First-principles data

Formula, Symmetry, System, Functional, Remark, Mean electron mass [electron masses]
pretulite (scandium phosphate), -, under uniaxial strain of +0.75% in the [110] direction, DFT (r2SCAN), doubtful, 2.65
Mg4ZnO5, Immm, -, DFT-PBE, -, 0.35